Q: What does r2SCAN+rVV10 give for polar orthorhombic (Pca21) ZrO2 with Y on 12.5% of the cation sites and Ta on 12.5% of the cation sites (fully relaxed, single Zr24Y4Ta4O64 SQS)?
A: The mean static permittivity (at fixed strain) is 26.0, the static permittivity along the long axis a (at fixed strain) is 22.0, the static permittivity along b (at fixed strain) is 28.1 and the static permittivity along the polar axis c (at fixed strain) is 27.9.